DFT results

At the r²SCAN level, a neutral vacant mercury site (VHg) (site 2 of 5) in Hg$_{5}$ZnSeTe$_{5}$ (P1) (36 atoms per supercell) shows a mean outward relaxation of the nearest neighbours around the defect of -0.313 Å and a maximum host-atom displacement Δr$_{max}$ of 0.367 Å.

According to r²SCAN, a neutral aluminum-on-magnesium antisite defect (AlMg) (site 3 of 3) in Mg$_{3}$Al$_{2}$GeO$_{8}$ (Cm) (28 atoms per supercell) has a mean outward relaxation of the nearest neighbours around the defect of -0.136 Å and a maximum host-atom displacement Δr$_{max}$ of 0.277 Å.

At the GGA-PBEsol level, a neutral indium-on-phosphorus antisite defect (InP) in In$_{2}$GaP$_{2}$As (P$\bar{3}$m1) (24 atoms per supercell) shows a mean outward relaxation of the nearest neighbours around the defect of 0.208 Å and a maximum host-atom displacement Δr$_{max}$ of 0.302 Å.

At the r²SCAN level, a neutral vacant sodium site (VNa) (site 2 of 2) in NaAuGe (Imm2) (24 atoms per supercell) shows a mean outward relaxation of the nearest neighbours around the defect of -0.024 Å and a maximum host-atom displacement Δr$_{max}$ of 0.080 Å.

At the r²SCAN level, a neutral vacant rhodium site (VRh) (next to 12 Rh) in Rh$_{7}$In (Fm$\bar{3}$m) (32 atoms per supercell) shows a mean outward relaxation of the nearest neighbours around the defect of 0.005 Å and a maximum host-atom displacement Δr$_{max}$ of 0.005 Å.

According to GGA-PBEsol, a neutral vacant rubidium site (VRb) (next to 6 S) in Rb$_{4}$Fe$_{2}$S$_{5}$ (P$\bar{1}$) (44 atoms per supercell) (remark: not the ground state) has a mean outward relaxation of the nearest neighbours around the defect of 0.109 Å and a maximum host-atom displacement Δr$_{max}$ of 0.438 Å.

According to r²SCAN, a neutral Ca-on-Pd antisite (site 2 of 4) in CaMg2Pd9 (P4/mmm) (24-atom cell) has a mean outward relaxation of the nearest neighbours around the defect of 0.088 Å and a maximum host-atom displacement Δr$_{max}$ of 0.238 Å.

According to r²SCAN, a neutral Sr-on-Bi antisite in Sr6PtBi2 (P-62m) (27-atom cell) has a mean outward relaxation of the nearest neighbours around the defect of 0.205 Å and a maximum host-atom displacement Δr$_{max}$ of 0.631 Å.

According to r2SCAN+D3(BJ), a neutral vacant bromine site (VBr) in HfTiBr$_{6}$ (P$\bar{3}$1m) (24 atoms per supercell) has a mean outward relaxation of the nearest neighbours around the defect of 0.200 Å and a maximum host-atom displacement Δr$_{max}$ of 0.306 Å.

According to r²SCAN, a neutral vacant germanium site (VGe) in La$_{3}$Pt$_{3}$Ge (P$\bar{1}$) (28 atoms per supercell) has a mean outward relaxation of the nearest neighbours around the defect of 0.125 Å and a maximum host-atom displacement Δr$_{max}$ of 0.471 Å.

According to r²SCAN, a neutral Si vacancy (site 2 of 4) in Ge3Si4 (I-4m2) (28-atom cell) has a mean outward relaxation of the nearest neighbours around the defect of -0.169 Å and a maximum host-atom displacement Δr$_{max}$ of 1.121 Å.

According to r²SCAN, a neutral Ti vacancy in NbTi2C3 (P-3m1) (24-atom cell) has a mean outward relaxation of the nearest neighbours around the defect of 0.067 Å and a maximum host-atom displacement Δr$_{max}$ of 0.075 Å.

At the r²SCAN level, a neutral manganese-on-copper antisite defect (MnCu) (site 1 of 2) in MnAuCu$_{6}$ (P$\bar{6}$m2) (24 atoms per supercell) (remark: not the ground state) shows a mean outward relaxation of the nearest neighbours around the defect of 0.023 Å and a maximum host-atom displacement Δr$_{max}$ of 0.084 Å.

According to r²SCAN, a neutral vacant nickel site (VNi) in NiAg$_{2}$Cu$_{5}$ (Pmmm) (32 atoms per supercell) has a mean outward relaxation of the nearest neighbours around the defect of 0.015 Å and a maximum host-atom displacement Δr$_{max}$ of 0.090 Å.

According to r²SCAN, a neutral vacant nitrogen site (VN) (site 1 of 5) in In$_{3}$Al$_{3}$N$_{5}$P (Cm) (36 atoms per supercell) has a mean outward relaxation of the nearest neighbours around the defect of 0.141 Å and a maximum host-atom displacement Δr$_{max}$ of 0.527 Å.

According to r²SCAN, a neutral tantalum-on-germanium antisite defect (TaGe) (site 1 of 2) in YGe$_{2}$TaO$_{8}$ (I$\bar{4}$) (24 atoms per supercell) has a mean outward relaxation of the nearest neighbours around the defect of 0.118 Å and a maximum host-atom displacement Δr$_{max}$ of 0.148 Å.

According to r²SCAN, a neutral vacant germanium site (VGe) (site 5 of 5) in SnGe$_{11}$ (C222) (24 atoms per supercell) has a mean outward relaxation of the nearest neighbours around the defect of -0.206 Å and a maximum host-atom displacement Δr$_{max}$ of 0.377 Å.

According to r²SCAN, a neutral vacant zirconium site (VZr) (site 3 of 5) in Zr$_{12}$InAl$_{3}$ (P4/mmm) (32 atoms per supercell) has a mean outward relaxation of the nearest neighbours around the defect of -0.075 Å and a maximum host-atom displacement Δr$_{max}$ of 0.159 Å.

At the r²SCAN level, a neutral K vacancy in K2NaCrF6 (Fm-3m) (30-atom cell) shows a mean outward relaxation of the nearest neighbours around the defect of 0.070 Å and a maximum host-atom displacement Δr$_{max}$ of 0.114 Å.

At the r²SCAN level, a neutral Pt-on-Ge antisite (next to 2 Pt and 4 W) in WPt2Ge3 (Pmc21) (24-atom cell) shows a mean outward relaxation of the nearest neighbours around the defect of 0.094 Å and a maximum host-atom displacement Δr$_{max}$ of 0.222 Å.

According to r²SCAN, a neutral iridium-on-titanium antisite defect (IrTi) in Ti$_{2}$IrAl$_{3}$ (P6$_{3}$/mmc) (36 atoms per supercell) has a mean outward relaxation of the nearest neighbours around the defect of -0.021 Å and a maximum host-atom displacement Δr$_{max}$ of 0.106 Å.

According to r²SCAN, a neutral vacant lanthanum site (VLa) (next to 1 Cu and 1 O) in La$_{4}$Cu$_{2}$O (I4/mmm) (35 atoms per supercell) has a mean outward relaxation of the nearest neighbours around the defect of 0.024 Å and a maximum host-atom displacement Δr$_{max}$ of 0.310 Å.

At the r²SCAN level, a neutral aluminum-on-ruthenium antisite defect (AlRu) (site 1 of 2) in Ru$_{2}$RhCo$_{3}$Al$_{6}$ (Pm) (36 atoms per supercell) shows a mean outward relaxation of the nearest neighbours around the defect of 0.099 Å and a maximum host-atom displacement Δr$_{max}$ of 0.120 Å.

At the r²SCAN level, a neutral vacant zinc site (Va$_\text{Zn}$) in V$_{2}$Pt$_{9}$Zn (P4/mmm) (48 atoms per supercell) shows a mean outward relaxation of the nearest neighbours around the defect of -0.028 Å and a maximum host-atom displacement Δr$_{max}$ of 0.034 Å.

At the r²SCAN level, a neutral copper-on-tantalum antisite defect (CuTa) (8-fold site) in Ta$_{3}$Ru$_{4}$Cu (Pmmm) (32 atoms per supercell) shows a mean outward relaxation of the nearest neighbours around the defect of 0.052 Å and a maximum host-atom displacement Δr$_{max}$ of 0.162 Å.

At the r²SCAN level, a neutral vacant lanthanum site (VLa) (12-fold site) in La$_{3}$PdIn$_{11}$ (P4/mmm) (30 atoms per supercell) shows a mean outward relaxation of the nearest neighbours around the defect of -0.118 Å and a maximum host-atom displacement Δr$_{max}$ of 0.180 Å.

At the r²SCAN level, a neutral palladium-on-zinc antisite defect (PdZn) in Pd$_{2}$AuZn (P4/mmm) (32 atoms per supercell) shows a mean outward relaxation of the nearest neighbours around the defect of 0.084 Å and a maximum host-atom displacement Δr$_{max}$ of 0.085 Å.

According to r²SCAN, a neutral In-on-Tl antisite in TlInSb4 (P6/mmm) (36-atom cell) has a mean outward relaxation of the nearest neighbours around the defect of -0.025 Å and a maximum host-atom displacement Δr$_{max}$ of 0.055 Å.

According to r²SCAN, a neutral vacant carbon site (VC) (next to 1 Mo, 1 Nb and 4 Ti) in Ti$_{6}$NbMoC$_{4}$ (R3m) (24 atoms per supercell) has a mean outward relaxation of the nearest neighbours around the defect of 0.018 Å and a maximum host-atom displacement Δr$_{max}$ of 0.136 Å.

According to r²SCAN, a neutral vacant zinc site (VZn) (next to 3 Cu and 5 Zn) in La$_{3}$Cu$_{4}$Zn$_{7}$ (C2/m) (28 atoms per supercell) has a mean outward relaxation of the nearest neighbours around the defect of 0.054 Å and a maximum host-atom displacement Δr$_{max}$ of 0.157 Å.

At the r²SCAN level, a neutral mercury-on-barium antisite defect (HgBa) in HgBa$_{2}$CuO$_{4}$ (P4/mmm) (32 atoms per supercell) shows a mean outward relaxation of the nearest neighbours around the defect of -0.002 Å and a maximum host-atom displacement Δr$_{max}$ of 0.054 Å.

According to r²SCAN, a neutral aluminum-on-copper antisite defect (AlCu) (next to 8 Al, 3 Cu and 3 Ni) in CoNi$_{2}$Cu$_{3}$Al$_{6}$ (Cmmm) (24 atoms per supercell) has a mean outward relaxation of the nearest neighbours around the defect of 0.033 Å and a maximum host-atom displacement Δr$_{max}$ of 0.111 Å.